Calculated properties

MoSi3C4 (Pmm2) / BEEF-vdW / density of states N(E) averaged over approximately E_F ± 0.4 eV 0.302 states/eV per atom